Simulation summary

CuPt-ordered InAlP2 [R3m]
functional: r2SCAN
net magnetic moment μ: 0.00 Bohr magnetons per atom